First-principles data

When hexagonal Ta₂CSb in P6₃/mmc, #194 is calculated with DFT (LDA), the formation energy per atom is -0.4 eV/atom.
When tetragonal Nb₂Al in I4/mmm, #139 is calculated with RPA@r²SCAN, the formation energy per atom is -0.2 eV/atom.